First-principles data

We ran DFT-HSE06 on BaIrGeO6 (P312) (+1% biaxial strain in the (0001) plane) and found that its net magnetic moment is 0.3 μB per atom.
We ran HSE12s on a sheet of WMoO<sub>6</sub> (+0.8% in-plane biaxial strain) and found that its calculated band gap is 3.1 eV.
When Cs<sub>3</sub>In<sub>3</sub>P<sub>2</sub> (R-3m) (same cell size and shape as Cs<sub>3</sub>Ag<sub>3</sub>P<sub>2</sub>) is calculated with DFT-r2SCAN, the mean distance to the nearest neighbour is 3.011 Å and the mean distance from the In site to its 2 nearest neighbours is 2.746 Å.
We ran DFT-HSE06 on BaPtIrGa<sub>2</sub> (I-4m2) and found that its density of states within about 0.2 eV of the Fermi level is 0.309 states/eV per atom.
When Mg3Zn3S4Te2 (P3m1) is calculated with DFT-HSE06, the formation energy is -1.0 eV per atom.
We ran DFT-r2SCAN on Ta2O5 (C2/m) (+2.4% uniaxial strain along [001]) (remark: doubtful: it relaxed to a cell whose proportions differ from the given one's by over 8%) and found that its mean electron effective mass is 0.76 electron masses.
We ran SevenNet-0 (machine-learned potential) on La<sub>3</sub>Y<sub>3</sub>P<sub>2</sub>As<sub>4</sub> (C2) (+1.5% strain applied along the [010] axis) and found that its energy relative to the unstrained cell is 1.346 meV/atom and its uniaxial stress, positive in tension is 1.089 GPa.
When AgCu<sub>2</sub>S<sub>2</sub>O<sub>10</sub> (C2/m) (-3% strain applied along the [010] axis) is calculated with DFT-r2SCAN, the calculated band gap is 0.0 eV.
When Cr<sub>4</sub>CP<sub>3</sub> (C2) (under 12 GPa pressure) is calculated with MS-B86bl, the density of states within about 0.4 eV of the Fermi level is 0.555 states/eV per atom.
When TiMo5Ge2 (P-4m2) is calculated with SevenNet-0 (machine-learned potential), the lowest optical phonon at the zone centre (negative if imaginary) is 90.91 cm⁻¹.
We ran DFT-r2SCAN on CuAg<sub>2</sub>NbS<sub>3</sub>Te (Cm) (ordered Cm structure with 67% unlike-atom pairs) and found that its volume is 26 Å³ per atom.
We ran DFT-PBEsol on Ag2MgGeSe2Te2 (P1) and found that its density of states within about 0.4 eV of the Fermi level is 0.379 states/eV per atom.
When orthorhombic CaZrO<sub>3</sub> (under 8 GPa pressure) is calculated with DFT-PBEsol, the calculated smallest direct gap is 4.104 eV.
We ran DFT-PBEsol on NaBaAgTiS<sub>4</sub> (I-4) and found that its hole mass (harmonic mean over directions) is 0.667 m_e, its elastic constant C11 is 73.03 GPa, its elastic constant C12 is 43.92 GPa, its elastic constant C13 is 28.56 GPa and its elastic constant C33 is 56.50 GPa.
We ran TM on TiZnCd₂ (P4/mmm) (using the TiZnIn₂ cell parameters) and found that its net magnetic moment is 0.0 μB per atom.
When HfNi4Cd (F-43m) is calculated with DFT-PBEsol, the formation energy is -0.4 eV per atom.
When PbBiSbB2O7 (R3) (on the lattice of BaBiSbB2O7) is calculated with DFT-HSE06, the calculated smallest direct gap is 3.813 eV and the hole mass (harmonic mean over directions) is 0.654 m_e.
We ran B1WC on BaSn<sub>2</sub>Te<sub>3</sub> (P-3m1) and found that its calculated smallest direct gap is 1.192 eV.
When Ag4Ge (P4/nbm) is calculated with PET-OMAD-S (machine-learned potential), the lowest optical phonon at the zone centre (negative if imaginary) is -59.28 cm⁻¹.
We ran DFT-r2SCAN on Ba2UMnS6 (Fm-3m) and found that its volume is 25 Å³ per atom.
When Co2Pt3Ni3 (Cm) is calculated with PET-OMat-S (machine-learned potential) (remark: without LO-TO splitting), the highest zone-center phonon frequency is 281 cm⁻¹.
We ran SCAN+rVV10 on AgAuSrO<sub>2</sub> (C2/c) and found that its mean electron effective mass is 0.96 electron masses.
When VRe<sub>7</sub> (P4/mmm) is calculated with DFT-PBEsol, the volume is 14 Å³ per atom.
We ran DFT-PBEsol on langasite-type Sr<sub>3</sub>Fe<sub>3</sub>Si<sub>2</sub>NbO<sub>14</sub> (120° spin structure) and found that its net magnetic moment is 0.0 μB per atom.
When K<sub>2</sub>LiBi (Cmcm) is calculated with B3LYP, the calculated band gap is 1.4 eV.
We ran DFT-HSE06 on Y3PSb2 (P-3m1) (-0.75% biaxial strain in the (0001) plane) and found that its density of states within about 0.2 eV of the Fermi level is 0.118 states/eV per atom, its energy relative to the unstrained cell is 1.140 meV/atom and its mean in-plane stress, positive in tension is -0.900 GPa.
Measurements on TaAl (phase not stated) find a formation enthalpy of -19.2 kcal/mol (298 K). When TaAl (Pm-3m) is calculated with DFT (LDA), the formation energy is 0.1 eV per atom.
We ran rVV10 on MoSeTe (P3m1) and found that its volume is 24 Å³ per atom.
When Hf<sub>5</sub>Mn<sub>4</sub>Cu (P4/mmm) is calculated with HSEsol, the density of states within about 0.2 eV of the Fermi level is 0.626 states/eV per atom, the spin polarisation near the Fermi level is -44.23 % and the largest spin moment on one atom is 3.345 μB.
We ran DFT-PBEsol on ZrNb3N4 (Pm-3m) and found that its volume is 11 Å³ per atom.
We ran DFT (LDA) on Ta2TiO6 (C2/m) (C2/m order with 67% unlike pairs) (remark: doubtful: it includes the strain energy of another functional's geometry) and found that its formation energy is -3.3 eV per atom.
When InSeCl<sub>7</sub> (P1) is calculated with HSE06+D3, the calculated smallest direct gap is 4.279 eV.